First-principles data

We ran DFT (PBE) on SrPbHf2O6 (space group Pmm2) (remark: doubtful: it includes the strain energy of another functional's geometry) and found that its energy of formation is -2.9 eV per atom.
We ran PET-OMat-S (machine-learned potential) on ordered CuGa0.5Al0.5O2 (space group C2/m) (under biaxial strain of -1% in the (001) plane) and found that its volume is 11 Å³ per atom.
When hydrophilite (CaCl2) is calculated with DFT (PBE), the static permittivity is 7. In experiments on CaCl2 (Pnnm), the static permittivity is 10.5 (deformed rutile).
When KYZr2O6 (space group Amm2) is calculated with DFT (PBE) (remark: without LO-TO splitting), the top optical phonon is 741 cm⁻¹.
We ran HSE06 hybrid DFT on an atomically thin sheet of ordered TiS0.5Se1.5 (lattice fixed to that of Sn2SSe3) and found that its ionization potential is 6.5 eV.
When Al2ZnSnO6 (space group P-6m2) is calculated with DFT (PBEsol), the volume is 11 Å³ per atom.
When CoPt3Sn4 (space group R3m) is calculated with DFT (PBEsol), the volume is 18 Å³ per atom.
When ScSi2TaO8 (space group I-4m2) (+2% uniaxial strain along [001], other dimensions held) is calculated with optB86b-vdW, the hole mass (harmonic mean over directions) is 2.442 m_e.
We ran DFT (PBE) on K2ReCl3Br3 (space group R3m) and found that its largest spin moment on one atom is 2.346 μB.
We ran MACE-MPA-0 (machine-learned potential) on Ga2SiO5 (space group Pnma) (under biaxial strain of -2% in the (010) plane) and found that its energy relative to the unstrained cell is 6.119 meV/atom and its mean in-plane stress, positive in tension is -4.215 GPa.
When SbGaAl6N8 (space group Pm) is calculated with DFT (PBEsol), the density of states within about 0.4 eV of the Fermi level is 0.071 states/eV per atom.
When CrGeO3 (space group R-3) is calculated with DFT-LDA (remark: doubtful: it includes the strain energy of another functional's geometry), the energy of formation is -1.8 eV per atom.